DFT results

formula  space group  case  functional  shortest interatomic distance from Ga in the bulk crystal (charge state 0) [Å]  Lowdin charge of Ga, bulk defect in charge state 0 [e]  ΔV_rel (bulk, q = 0) [Å3]
boron nitride (BN)  F-43m  Ga on B's site at the perfect screw dislocation, Burgers vector 1/2⟨110⟩, line along ⟨110⟩, lowest core structure found, one defect per 10.2 Å of line  r2SCAN  1.79  1.00  9.7